Task: estimate the SevenNet-l3i5 (machine-learned potential) result for Ta3HfO8 (I4/mmm) (remark: without LO-TO splitting).
Answer: highest-frequency Γ mode without LO–TO splitting 442 cm^-1

Q: What does DFT (r2SCAN) give for Sr2YBiO2Te3 (No. 8) ((001) biaxial strain, ε = +2.4%)?
A: The electron effective mass m* is 0.74 mₑ.

Task: estimate the PBEsol0 result for RbCaSbCl6 (P312).
Answer: calculated lowest direct bandgap 5.137 eV

Task: estimate the DFT (LDA) result for CrAs2Se6 (R3) (on the lattice of CrP2Se6).
Answer: magnetic moment per atom 0.23 Bohr magnetons per atom

Task: estimate the DFT (PBEsol) result for ScAgCr2O8 (No. 119) (at 12 GPa).
Answer: cell volume per atom 11.2 Å³/atom

Task: estimate the DFT (LDA) result for InAs (No. 63).
Answer: calculated band gap 0.00 eV
In the lab, InAs (F-43m) shows a band gap of 0.35 eV (bulk).

Q: What does DFT (PBEsol) give for FeMn3Ni3 (No. 160) (uniaxial [0001] strain of -1.6%)?
A: The density of electronic states g(E) within roughly 0.2 eV on either side of the Fermi level is 1.483 states/eV per atom, the energy relative to the unstrained structure is 3.927 meV/atom and the uniaxial stress σ (positive in tension) is -7.826 GPa.

Task: estimate the vdW-DF-C09 result for AgAlGeS4 (No. 82) (uniaxial [001] strain of -2%).
Answer: hole effective mass m_h* harmonically averaged over directions 1.127 mₑ

Task: estimate the SevenNet-0 (machine-learned potential) result for TiPdGe (No. 187).
Answer: K_0 135 GPa

Q: What does MACE-MPA-0 (machine-learned potential) give for Ti3GeN2 (No. 194) (remark: without LO-TO splitting)?
A: The highest-frequency Γ mode without LO–TO splitting is 545 cm^-1.

Task: estimate the MACE-MPA-0 (machine-learned potential) result for MnFe2 (No. 63).
Answer: cell volume per atom 10.3 Å³/atom

Q: What does EV93 give for BaCo3O4 (No. 65)?
A: The magnetic moment per atom is 0.51 Bohr magnetons per atom.

Q: What does DFT (r2SCAN) give for GeSnO3 (No. 160)?
A: The K_0 is 123 GPa.

Q: What does SevenNet-0 (machine-learned potential) give for BaFe2Ga5 (No. 71) (remark: without LO-TO splitting)?
A: The highest-frequency Γ mode without LO–TO splitting is 322 cm^-1.

Task: estimate the DFT (PBEsol) result for C15 ZrFe2 (Fd-3m) (-1.5% biaxial strain in the (001) plane, other dimensions held).
Answer: density of electronic states g(E) within roughly 0.2 eV on either side of the Fermi level 1.014 states/eV per atom, spin polarisation in the vicinity of the Fermi level -17.30 %, largest on-site spin moment 1.611 μ_B, energy relative to the unstrained structure 8.080 meV/atom and average in-plane normal stress (+ tensile, − compressive) -6.051 GPa
Experimentally, unstrained ZrFe2 (MgCu2 type, Fd-3m) has an ordered moment of 1.56 μB (for Fe).

Task: estimate the DFT (r2SCAN) result for TaVCo3Cu (No. 160) (remark: doubtful: the cells may be in different spin or electronic states, so their differences needn't come from the stated change).
Answer: density ρ 10.88 g/cm³, average distance from each atom to its closest neighbor 2.419 angstrom, unit-cell parameter a 4.716 angstrom, cell parameter along the c axis 11.22 angstrom and ⟨d⟩ from the V site to its 16 NNs 2.771 angstrom